First-principles data

formula; symmetry; system; functional; remark; result
reduced-density amorphous InGaZnO4 (ρ = 5.53 g cm⁻³); -; "O atom (bonded to 2 In, 1 Ga and 1 Zn; 3.45 Å from the defect) at interstitial H (charge +1; as a hydroxyl; nearest metals In at 2.7 Å, In at 2.7 Å, Ga at 2.9 Å, In at 3.6 Å and Ga at 4.0 Å)"; HSE06 on r2SCAN geometries; "such values missed their lab check; a learned potential made the glass"; ¹⁷O C_Q -3.26 MHz
fcc Au Σ67(337)/[1-10] symmetric tilt GB; -; -; r²SCAN; "not checked against measurements; a lower structure may exist; the work of separation may be too high; may not be converged; may depend on the cell's size"; work of separation, W_sep 1.78 J/m2
(101) surface of α-cristobalite SiO2 with a single-silanol density of 4.9 nm⁻²; -; etch step (*O)3Si(CF3) + HF(g) + H2O(g) → (*O)2SiF(CF3) + *OH + H2O(g) (HF breaking the Si-O back bond, with H2O as the proton's relay), 1.63 nm² cell; HSE06-D3(BJ)//r2SCAN+rVV10; the saddle may be that of another motion; computed thin-slab bandgap (transition state, surface states included) 7.55 eV
monoclinic hafnium oxide; P21/c; Ti_{Hf}-C_{O}, in its lowest form at each charge; HSE06; "an unsure charge correction; energies and stresses disagree on it; its two charges lie on unlike sites or axes; not checked against measurements"; "dε(+4/+2)/dP, referenced to the VBM -20 meV/GPa; shift per unit pressure of the (+4/+2) trap depth measured from the conduction band edge, EC − ET 20 meV/GPa"
surface step CH3N(CH2)CH3* + O* → CH3N(CH2)CH2* + OH* on the (110) face of molybdenum; -; -; rev-vdW-DF2; not checked against measurements; reaction energy E_rxn, non-interacting separate adsorbates 0.61 eV
F adlayer on the Rh(211) surface; -; 1.07 nm² cell; r2SCAN+rVV10//rev-vdW-DF2; the slab's lower magnetic state isn't used; "mean formation energy per adsorbate at 0.9 per nm², against F2(g) -3.40 eV; mean formation energy per adsorbate at 3.7 per nm², against F2(g) -3.24 eV; mean formation energy per adsorbate at 5.6 per nm², against F2(g) -3.09 eV; mean formation energy per adsorbate at 7.5 per nm², against F2(g) -3.00 eV; mean formation energy per adsorbate at 9.4 per nm², against F2(g) -2.90 eV; mean formation energy per adsorbate at 13.1 per nm², against F2(g) -2.73 eV"
amorphous InGaZnO_x (In/Ga/Zn molar ratio 2/1/2); -; "In atom (bonded to 5 O and 1 H; to 5 O without the defect; 1.96 Å from the defect) at interstitial H (charge -1; as H on metal; nearest metals In at 1.9 Å, In at 2.0 Å, Zn at 3.1 Å, Zn at 3.3 Å and Zn at 3.5 Å)"; LAK on r2SCAN geometries; "such values missed their lab check, which had only other elements; a learned potential made the glass; usually not the lowest form at this charge; includes a lasting rearrangement of the glass"; C_Q(¹¹⁵In) 185 MHz
Al(CH3) adlayer on the Al-terminated RuAl(100) surface; -; 1.07 nm² cell; RPBE//rev-vdW-DF2; not checked against measurements; "mean reaction energy per adsorbate for forming the adlayer from Al(s), CH4(g) and H2(g), at 0.9 nm⁻² 1.39 eV; mean reaction energy per adsorbate for forming the adlayer from Al(s), CH4(g) and H2(g), at 4.7 nm⁻² 0.54 eV; mean reaction energy per adsorbate for forming the adlayer from Al(s), CH4(g) and H2(g), at 6.5 nm⁻² 0.58 eV; mean reaction energy per adsorbate for forming the adlayer from Al(s), CH4(g) and H2(g), at 8.4 nm⁻² 0.79 eV; mean reaction energy per adsorbate for forming the adlayer from Al(s), CH4(g) and H2(g), at 9.3 nm⁻² 0.93 eV"